First-principles data

## LiZn₂F₅ (Cmcm, no. 63)
phonons at Γ and the response to a field (r2SCAN) results
static relative permittivity supplied to AMSET: 9.0
effective polar optical phonon energy ħω_po: 46 meV